{"formula": "4H-SiC", "sg": "P63mc", "case": "vanadium (V, which isn't a vacancy) on Si's site next to a vacancy of Si, 4H polytype, charge -1, spin 1, on the hexagonal site of Si and the quasi-cubic site of Si, about Cs symmetry", "xc": "DD-PBE0 on HSE06 geometries", "total spin population on the C atoms [electrons]": 1.95, "total spin population on the Si atoms [electrons]": 0.11, "total spin population on the V atoms [electrons]": -0.06}
{"formula": "Pd2Si (palladium silicide)", "sg": "P-62m", "xc": "r2SCAN", "average Bader atomic charge, Si [e]": 0.78}
{"formula": "gas-phase dissociative electron attachment e⁻ + Sn(OEt)4 → Sn(OEt)3⁻ + OEt", "xc": "B2GP-PLYP-D3(BJ)//ωB97X-D3(BJ)", "remark": "not checked against measurements; a structure keeps a stray imaginary mode", "0 K thermochemical limit for the reaction [eV]": 0.08}
{"formula": "reaction AlH(hfac)* → Al(hfac)* + H* on Al/Cu-terminated θ-CuAl2(101)", "case": "hfac: hexafluoroacetylacetonate", "xc": "rev-vdW-DF2", "remark": "this method missed its lab check", "reaction barrier measured from the adsorbed reactant [eV]": 0.75}
{"formula": "Ga-Zn-O in the amorphous phase (Ga:Zn at. ratio 5:1)", "case": "Ga atom (neighbours O at 1.80, 1.81, 1.84 and 1.89 Å; nearest metal Ga at 3.13 Å; 2.36 Å from the defect) at interstitial H (charge +1; as a hydroxyl; nearest metals Ga at 2.4 Å, Zn at 2.5 Å, Zn at 2.5 Å, Ga at 2.6 Å and Ga at 2.8 Å)", "xc": "r2SCAN", "remark": "such values missed their lab check; a learned potential made the glass", "gallium-71 quadrupolar coupling C_Q [MHz]": 17.2, "EFG asymmetry parameter η": 0.45}
{"formula": "O vacancy at the 180° domain boundary on the (010) plane in polar Pca2₁ HfO2", "case": "with the tetragonal pattern kept and the polar layers in register, at -1% biaxial strain across the polar axis, charge 0, defect at (0.25, 0.25, 0.25) of the non-polar parent's cell, 4-fold O site, one defect per 53 Å² of wall, wall moving with oxygen staying in its cation tetrahedron", "xc": "LDA on r²SCAN+rVV10 geometries", "remark": "not checked against measurements; may be far too low, as this method favours a form midway through the step", "energy barrier for the domain wall to step through the defect in the easier direction [eV]": 0.093, "harder-direction activation barrier for a domain-wall step across the defect [eV]": 0.191, "Eb of the pristine domain wall (same wall area) [eV]": 0.128}
{"formula": "WSi2 thermal ALD with alternating WCl5 and SiH3CH3 pulses, WCl5 first, on Si-terminated tetragonal WSi2(112)", "case": "doses: 10 Pa for 2 s then 100 Pa for 10 s, with 5 s purges", "xc": "a mean-field microkinetic model on r²SCAN+rVV10//rev-vdW-DF2 (worse than guessing on published processes)", "remark": "this model missed its lab check; some by-products' volatility is assumed; saturation is unsure, as dense layers rebuild the surface; no growth of WSi2; that may be false, as this functional puts deposition too far uphill", "net growth per cycle (GPC) of Si at 300 °C [atoms/nm²]": 0.00}
{"formula": "2D heterojunction of monolayer SnSe2 and polar α-In2Se3-structured monolayer In2Te3", "case": "2×2 SnSe2 on the octahedral side of a √3×√3 polar layer strained to match, 30° twist, P away from SnSe2", "xc": "rev-vdW-DF2 with spin-orbit coupling", "remark": "not checked against measurements", "valence-band offset ΔEv (SnSe2 minus polar layer) [eV]": -0.297, "top of the SnSe2 valence band referred to the vacuum level under the polar layer [eV]": -5.171, "conduction-band offset (CBO) of SnSe2 with respect to the polar layer [eV]": -0.149, "EC of SnSe2 relative to E_vac on the polar-layer side of the stack [eV]": -4.562}
{"formula": "Ru (ruthenium)", "sg": "P63/mmc", "case": "ordered alloy with Pt substituting for 1 of 16 Ru atoms, charge-neutral Ru15Pt cell with P-6m2 symmetry, under [0001] uniaxial tensile stress, remaining stresses zero", "xc": "r2SCAN", "E_strain at tensile strain ε = 1% [meV/atom]": 2.4, "E_strain at tensile strain ε = 2.5% [meV/atom]": 14.5, "E_strain at tensile strain ε = 5% [meV/atom]": 55.3, "E_strain at tensile strain ε = 7.5% [meV/atom]": 117.5, "E_strain at tensile strain ε = 8.8% [meV/atom]": 154.6, "E_strain at tensile strain ε = 10% [meV/atom]": 193.7}
{"formula": "amorphous TeO2", "case": "reaction Te-O + NH3 → Te-NH2 + H-O of one molecule with one Te-O bond, at one 1.99 Å bond picked as typical, with the attacked Te bonded to 4 O, and the leaving O to 2 Te at an angle of 126° to the bond", "xc": "PBE0-D3(BJ) on r²SCAN+rVV10 geometries", "remark": "the same calculation in r2SCAN+rVV10 missed its lab check on reaction energies; a learned potential made the glass; other bonds change too", "ΔEr with respect to the isolated gas molecule and the empty glass host (exothermic if < 0) [eV]": 0.71}
{"formula": "GaP (space group F-43m) doped with 7.7×10²⁰ cm⁻³ O occupying 3.12% of the P sublattice", "case": "periodic dopants in charge state q = 0, undoped lattice parameters from r2SCAN, w/o SOC", "xc": "r2SCAN", "remark": "not checked against measurements", "dopant scattering strength for electrons 0.03 eV from the band edge at scattering vector 1.15 Å⁻¹, as rms matrix element times cell volume [eV Å³]": 28}
{"formula": "HfZrO4", "sg": "Pc", "case": "Al on Zr's site next to interstitial H, polar orthorhombic phase, Hf and Zr in alternate (001) planes, charge -1, spin 1/2, about C1 symmetry, nucleus: Hf with 7 O at 2.05 to 2.27 Å, 3.28 Å from the atom with the most spin", "xc": "DD-PBE0 on HSE06 geometries", "remark": "this charge is never the stable one", "atomic spin population (Voronoi partitioning) [electrons]": 0.105}
{"formula": "amorphous LaAlO3", "case": "reaction Al-O + CH3OH → Al-OCH3 + H-O of one molecule with one Al-O bond, at one 1.72 Å bond picked for a low transition state, with the attacked Al bonded to 4 O, and the leaving O to 1 Al and 2 La at angles of 103° and 143° to the bond, at the transition state", "xc": "r²SCAN+rVV10", "remark": "a learned potential made the glass; other bonds change too; the attacked bond doesn't fully break; a higher saddle may lie on the way", "Al–O distance for the scissile bond (attacked to departing atom) [Å]": 1.81, "Al–O distance (attacked atom to the molecule's O) [Å]": 2.36, "O(molecule)–H(transferred) distance [Å]": 1.69, "O(leaving)–H(transferred) distance [Å]": 1.00}
{"formula": "the reaction Ni(acac)2* → Ni(CH3C(O)CHC(CH2)O)(acac)* + H* on Ni/Si-terminated NiSi(111) precovered with 3.9 CH3 per nm²", "case": "1.54 nm² cell, acac: acetylacetonate", "xc": "rev-vdW-DF2", "remark": "this method missed its lab check on clean surfaces' barriers; any barrier to entering the layer is left out", "transition-state energy relative to the gas-phase reactant [eV]": -0.24}
{"formula": "α-aluminum fluoride", "case": "niobium dopant on an aluminum site", "xc": "r²SCAN with HSE06 band edges", "remark": "such peaks were too low in GaN", "emission peak energy for radiative hole capture in charge state 0 [eV]": 4.58}
{"formula": "Si2N2O (disilicon dinitride oxide)", "sg": "Cmc21", "case": "interstitial hafnium atom, ground-state configuration along the migration path", "xc": "r2SCAN", "remark": "not checked against measurements", "relaxation volume of the defect with charge +2, electron chemical potential at the VBM [Å^3]": 1.9, "relaxation volume for q = +2, EF at the CBM [Å^3]": 23.2}